DFT results

(11-20)-oriented hexagonal InO3Y surface in P63cm / PET-MAD, on structures that it relaxed and DFT didn't (remark: on (11−20), with the saddle 0.81 eV below the gas) / barrier to splitting gaseous H2O by a learned potential, which relaxed the structures 0.00 eV
La2PBr2 in P-3m1 / vdW-DF3-opt2 / exfoliation energy 13.43 meV/Å²